At the DFT-PBEsol level, Cs$_{2}$Zn$_{2}$AsP in P$\bar{6}$m2 (periodic 1/1 multilayer) shows a ρ of 4.851 g/cm^3, a mean NN distance of 2.839 angstrom, a unit cell dimension a of 4.154 angstrom, a length of lattice vector c of 11.51 angstrom, an average distance from As to its 3 nearest neighbors of 2.399 angstrom and an average distance from P to its 3 nearest neighbors of 2.399 angstrom. At the MACE-MPA-0 (machine-learned potential) level, NbMoAs4 in P2/c (2 + 2 superlattice) shows a formation enthalpy of -0.4 eV/atom. At the hybrid DFT (HSE06) level, Ti$_{2}$Ni$_{3}$ in Cmcm shows a formation enthalpy of -0.4 eV/atom. According to PET-OMat-S (machine-learned potential), Mg$_{2}$YSi$_{2}$ in I4/mmm has a volume per atom of 20 Å³ per atom. According to MACE-MPA-0 (machine-learned potential), TaNbRu$_{2}$Co$_{2}$Pt$_{2}$ in Pmmm (periodic 1/1 multilayer) has a G$_{VRH}$ of 134.7 GPa, a Young's modulus (Voigt–Reuss–Hill average) of 346.9 GPa, a VRH Poisson's ratio of 0.288, a v$_{L}$ (polycrystal) of 5.645 km/s, a polycrystalline shear wave velocity of 3.079 km/s and an elastic Debye temperature θ$_{D}$ of 420.4 K. At the WC level, SbTeSe in C2/m (remark: doubtful: the gap is so narrow that the bands may be inverted) shows a directionally averaged hole effective mass (harmonic mean) of 0.461 m_e. At the DFT (LDA) level, TaNbIr$_{6}$ in P$\bar{3}$m1 (periodic 2/2 multilayer) shows an electronic DOS in a window of about ±0.4 eV centered on the Fermi energy of 0.430 states/eV per atom. According to SevenNet-0 (machine-learned potential), Co$_{2}$Pt in Pnma has a volume per atom of 13 Å³ per atom. At the WC level, NaSrSb in F-43m shows an electron effective mass of 0.17 m_e. At the DFT-PBEsol level, Mo$_{2}$CoNi in I4/mmm shows a unit cell dimension a of 3.696 angstrom, a length of lattice vector c of 7.394 angstrom, a ρ of 10.18 g/cm^3, a mean NN distance of 2.613 angstrom and an average distance from Mo to its 12 nearest neighbors of 2.614 angstrom. At the DFT (r2SCAN) level, CdHgSn2Se2 in Pccm (1 + 1 superlattice) (remark: doubtful: the k-mesh, or the interpolation on it, may be too coarse) shows an electronic DOS in a window of about ±0.4 eV centered on the Fermi energy of 0.163 states/eV per atom. According to HSE12, MgPb2SnSe2S2 in Cm (1 + 1 superlattice) has a theoretical energy gap of 1.0 eV.